crystal, case, theory, remark, ⁷¹Ga quadrupolar coupling constant C_Q [MHz]
reduced-density amorphous InGaZnO4 (ρ = 5.53 g cm⁻³), "Ga atom (bonded to 5 O at 1.85 to 2.05 Å), pristine, quenched model 5", LAK on r2SCAN geometries, such values missed their lab check; a learned potential made the glass, -22.1